* MgCa₂Ba (P4mm), (110) face, d_slab = 8.7 Å: DFT-PBEsol work function 2.68 eV
* AlAg₃, (11-20) film, approximately 9 Å thick, with Mg on the outermost Ag sites: DFT-r2SCAN (remark: doubtful) work function 3.19 eV